r²SCAN run on Cu2HgGeS3Se [Cm] (remark: doubtful: the gap is so narrow that the bands may be inverted) finished: hole effective mass (harmonic mean over directions) = 0.370 m₀
r2SCAN+D3(BJ)-ATM run on Li2SrBr4 [C2/m] finished: hole effective mass (harmonic mean over directions) = 1.301 m₀
WC run on CsSbSTe [R3m, #160] finished: hole effective mass (harmonic mean over directions) = 0.561 m₀
TASK run on Ba2RuInO6 [Fm-3m, #225] (remark: not the ground state; doubtful) finished: hole effective mass (harmonic mean over directions) = 2.252 m₀
optB88-vdW run on Sr2Pb4Te5S [C2/m] finished: hole effective mass (harmonic mean over directions) = 0.222 m₀
r2SCAN+D3(BJ)-ATM run on ScBiSe2Cl2 [Cm, #8] finished: hole effective mass (harmonic mean over directions) = 3.148 m₀, ΔH_mix relative to BiSeCl (P63mc) and ScSeCl (P63mc) = -25.49 meV per atom
r²SCAN run on Li3Ag2AuAt6 [P31m, #157] finished: hole effective mass (harmonic mean over directions) = 0.394 m₀, ΔH_mix relative to LiAgAt2 (P3m1) and LiAuAt2 (P3m1) = 2.310 meV per atom
PBEsol run on RbLi2As [Fm-3m, #225] finished: hole effective mass (harmonic mean over directions) = 0.244 m₀
TASK run on LaSbO4 [C2/c, #15] (remark: doubtful) finished: hole effective mass (harmonic mean over directions) = 3.220 m₀
r²SCAN run on InAl5P4As2 [P3m1, #156] finished: hole effective mass (harmonic mean over directions) = 0.322 m₀
rev-vdW-DF2 run on AsSeBr [R3m, #160] finished: hole effective mass (harmonic mean over directions) = 0.659 m₀, shear modulus (VRH average) = 14.18 GPa, aggregate Young's modulus Y (VRH) = 36.39 GPa, C11 = 74.61 GPa, C12 = 24.87 GPa
rev-vdW-DF2 run on ZnTl2SiP4 [I-42m] finished: hole effective mass (harmonic mean over directions) = 0.072 m₀, shear modulus (VRH average) = 33.40 GPa, aggregate Young's modulus Y (VRH) = 85.38 GPa, C11 = 94.27 GPa, C12 = 47.91 GPa
HSE06 run on Zn3GaAlSe6 [R3m, #160] (remark: doubtful: the gap is so narrow that the bands may be inverted) finished: hole effective mass (harmonic mean over directions) = 0.239 m₀
AM05 run on RbNa2As [Fm-3m, #225] finished: hole effective mass (harmonic mean over directions) = 0.147 m₀, shear modulus (VRH average) = 9.36 GPa, aggregate Young's modulus Y (VRH) = 24.26 GPa, C11 = 36.40 GPa, C12 = 11.64 GPa
r2SCAN+D4 run on FrRbLuInI6 [F-43m, #216] finished: hole effective mass (harmonic mean over directions) = 0.490 m₀, largest normal-mode wavenumber at the simulation cell's Brillouin-zone center = 131.6 cm-1
LDA run on BaCa8As6 [R-3] finished: hole effective mass (harmonic mean over directions) = 0.468 m₀